{"formula": "Ta10W", "sg": "C2/m, monoclinic", "case": "(100) surface, t_film = 17.5 Å", "xc": "DFT (PBEsol)", "specific surface energy [J m-2]": 2.99}
{"formula": "AgBaMg", "sg": "Pnma, orthorhombic", "case": "(001) surface, t_film = 17.9 Å", "xc": "DFT (PBEsol)", "specific surface energy [J m-2]": 0.61}
{"formula": "AuFrSe", "sg": "Cmcm, orthorhombic", "case": "(100) surface, t_film = 3.6 Å", "xc": "PET-MAD-S 1.6 (machine-learned potential)", "specific surface energy [J m-2]": 0.25}
{"formula": "CuZn2Al", "sg": "Pmmn", "case": "(100) surface, 6.4 Å film", "xc": "MACE-MPA-0 (machine-learned potential)", "specific surface energy [J m-2]": 0.63}
{"formula": "RuPtZnAl", "sg": "F-43m", "case": "(110) surface, 12.7 Å film", "xc": "r2SCAN+SOC", "specific surface energy [J m-2]": 2.10}
{"formula": "rhenium trioxide (ReO3)", "sg": "P6/mmm, hexagonal", "case": "(10-10) surface, t_film = 6.2 Å", "xc": "MACE-MPA-0 (machine-learned potential)", "specific surface energy [J m-2]": 1.04}
{"formula": "ZrIn3", "sg": "I4/mmm", "case": "(100) surface, 10.6 Å film", "xc": "WC", "remark": "doubtful: it includes the strain energy of another functional's geometry", "specific surface energy [J m-2]": 1.30}
{"formula": "Mn4TiV5", "sg": "P4/mmm, tetragonal", "case": "(110) surface, t_film = 8.1 Å", "xc": "HSE06 hybrid DFT", "remark": "doubtful: it includes the strain energy of another functional's geometry", "specific surface energy [J m-2]": 3.32}
{"formula": "Cu5GePt2", "sg": "Pbam, orthorhombic", "case": "(100) surface, t_film = 10.5 Å", "xc": "PET-OMat-S (machine-learned potential)", "specific surface energy [J m-2]": 1.60}
{"formula": "Hf4AlP", "sg": "I422", "case": "(100) surface, 6.5 Å film", "xc": "MACE-MPA-0 (machine-learned potential)", "specific surface energy [J m-2]": 2.02}
{"formula": "ordered Mg0.2Cd0.8Se", "sg": "Cm, monoclinic", "case": "(010) surface, t_film = 6.4 Å", "xc": "DFT (PBEsol)", "specific surface energy [J m-2]": 0.40}
{"formula": "Nb5Ta2", "sg": "R-3m, rhombohedral", "case": "(0001) surface, t_film = 13.3 Å", "xc": "DFT (PBEsol)", "specific surface energy [J m-2]": 2.92}
{"formula": "BaCuGa2", "sg": "Cmcm, orthorhombic", "case": "(001) surface, t_film = 14.2 Å", "xc": "HSE06 hybrid DFT", "remark": "doubtful: it includes the strain energy of another functional's geometry", "specific surface energy [J m-2]": 0.83}
{"formula": "Au6CrPd2", "sg": "C2/m, monoclinic", "case": "(001) surface, t_film = 6.1 Å", "xc": "r2SCAN meta-GGA", "remark": "not the ground state", "specific surface energy [J m-2]": 1.26}
{"formula": "Sn3As2S6", "sg": "P-3", "case": "(10-11) surface, 13.2 Å film", "xc": "r2SCAN meta-GGA", "specific surface energy [J m-2]": 0.03}
{"formula": "Fe4Ni5", "sg": "I4/mmm, tetragonal", "case": "(100) surface, t_film = 11.3 Å", "xc": "DFT (PBEsol)", "specific surface energy [J m-2]": 2.77}
{"formula": "Mo2V3", "sg": "R-3m, rhombohedral", "case": "(11-20) surface, t_film = 8.5 Å", "xc": "r2SCAN+SOC", "specific surface energy [J m-2]": 2.86}
{"formula": "RbScTe2", "sg": "R-3m", "case": "(11-20) surface, 6.4 Å film", "xc": "HISS", "remark": "doubtful: it includes the strain energy of another functional's geometry", "specific surface energy [J m-2]": 0.45}
{"formula": "CdPb2SeTe2", "sg": "P3m1, trigonal", "case": "(11-20) surface, t_film = 6.6 Å", "xc": "WC", "remark": "doubtful: it includes the strain energy of another functional's geometry", "specific surface energy [J m-2]": 0.43}
{"formula": "Sc2InSe", "sg": "R-3m", "case": "(11-20) surface, 7.3 Å film", "xc": "mBEEF", "remark": "doubtful: it includes the strain energy of another functional's geometry", "specific surface energy [J m-2]": 0.96}
{"formula": "Ag2GeTe3", "sg": "Imm2, orthorhombic", "case": "(010) surface, t_film = 13.1 Å", "xc": "MS0", "remark": "doubtful: it includes the strain energy of another functional's geometry", "specific surface energy [J m-2]": 0.20}
{"formula": "Rb2PbO3", "sg": "Pnma", "case": "(100) surface, 9.1 Å film", "xc": "HSE06 hybrid DFT", "specific surface energy [J m-2]": 0.94}
{"formula": "TiMo6", "sg": "Fmmm", "case": "(100) surface, 4.7 Å film", "xc": "r2SCAN+SOC", "remark": "doubtful: it includes the strain energy of another functional's geometry", "specific surface energy [J m-2]": 3.23}
{"formula": "RhTi2W", "sg": "P4/mmm, tetragonal", "case": "(110) surface, t_film = 8.7 Å", "xc": "r2SCAN meta-GGA", "specific surface energy [J m-2]": 2.64}